Simulation summary

| crystal | symmetry | theory | remark | result | experiment |
|---|---|---|---|---|---|
| VO2 (vanadium oxide) | Pbcn | DFT-PBEsol | - | formation energy -2.42 eV/atom | V2O4 (P21/c): formation enthalpy = -342 kcal/mol (298 K) |
| Li3TaS4 (lithium tantalum sulfide) | I-42m | G0W0 with the Bethe-Salpeter equation (from r2SCAN) | estimated for the indirect exciton, with the direct one at 3.60 eV | calculated optical gap by G0W0 and the Bethe-Salpeter equation 3.41 eV | - |
| CoCuYSrO5 | P4mm | DFT (r2SCAN) | - | volume 12.1 Å³/atom | - |
| TlLuPo2 | P63/mmc | r2SCAN+rVV10 | - | volume 35.3 Å³/atom | - |
| intermetallic Rh2TiAl | Fm-3m | DFT (r2SCAN) | - | formation energy -1.06 eV/atom | - |
| La2Ac2Ti3O12 (lanthanum actinium titanium oxide) | R-3 | DFT (r2SCAN) | - | volume 12.6 Å³/atom | - |
| FeCl (iron chloride) | F-43m | r2SCAN+U+rVV10 | - | density 3.66 g/cm³; energy above competing phases 638 meV/atom | - |
| KNbTeO6 | Pnma | r2SCANh | - | volume 15.0 Å³/atom | - |
| CaPb2Te3 (calcium lead telluride) | R-3c | r2SCAN+rVV10 | - | magnetic moment 0.00 μB/atom | - |
| BaMnCuP2 | I-4m2 | DFT (r2SCAN) | - | density 5.20 g/cm³; energy above competing phases 5 meV/atom; cohesive energy 4.04 eV/atom; states at Fermi level 0.26 per eV per atom | - |
| Hf3Ga9Ge2 (hafnium gallium germanide) | P4/mmm | DFT-PBE | - | magnetic moment 0.00 μB/atom | - |
| Ba2CaF6 | P-62m | DFT (r2SCAN) | - | density 5.07 g/cm³; energy above competing phases 60 meV/atom; cohesive energy 5.41 eV/atom | - |